DFT results

## F-43m AlP(110) with a P-3m1 MgBr2(0001) overlayer
r2SCAN+rVV10 with HSE06 band edges results
barrier height for holes going from the film to the substrate: -1.70 eV
barrier height for electrons going from the substrate to the film: 1.49 eV

## Rh3InSn in R-3m, (01-12) surface
r2SCAN results
surface formation energy: 1.25 J m⁻²